Computed values

We ran PBE on Sc2AlGaO6 (space group Cm) (+2.4% biaxial strain in the (010) plane) and found that its me* is 0.54 m_0.

When CsO (space group Immm) is calculated with PBEsol, the me* is 0.56 m_0.

When ordered Ge₁.₅Si₁.₅N₄ (space group C2, #5) (uniaxial [001] strain of +2.4%, laterally clamped) is calculated with GLLB-SC, the me* is 0.34 m_0.

We ran PBEsol on calcium pyroniobate (space group Cmc2₁, #36) and found that its me* is 1.25 m_0.

When ZrGeSiN4 (space group Pm) is calculated with PBE, the me* is 0.42 m_0.

When ordered GaP₀.₂As₀.₈ (space group R3m, #160) is calculated with LDA, the me* is 0.03 m_0.

We ran RPBE on Al2PAs (space group Pm) and found that its me* is 0.32 m_0.

We ran RPBE on ordered Sn₀.₅Si₀.₅O₂ (space group P2₁, #4) ([100]–[010] shear strain: +1.8%) and found that its me* is 0.58 m_0.